* Y2C electride (space group R-3m): BEEF-vdW calculated band gap Eg 0.00 eV [observed: band gap = 0 eV (metallic, no gap)]
* AuGaSeTe (space group P-6m2), using the InGaSeTe cell parameters: LDA calculated band gap Eg 0.00 eV
* SrN (space group C2/m): optPBE-vdW calculated band gap Eg 0.00 eV
* Cd4Zn2S3Te3 (space group Cm), +1% biaxial strain in the (001) plane, other dimensions held: HSE calculated band gap Eg 1.00 eV
* ScInAl2O6 (space group P-3m1): LAK calculated band gap Eg 3.77 eV
* ZrTiZnGa (space group I-4m2), under biaxial strain of -3.6% in the (001) plane: v2-sregTM calculated band gap Eg 0.00 eV
* Ti6CoBi (space group Pm-3), P = 6 GPa: HSEsol+SOC calculated band gap Eg 0.00 eV
* TeO2 (space group Fdd2): HSE calculated band gap Eg 4.69 eV [observed: TeO2 (amorphous): optical gap = 3.37 eV]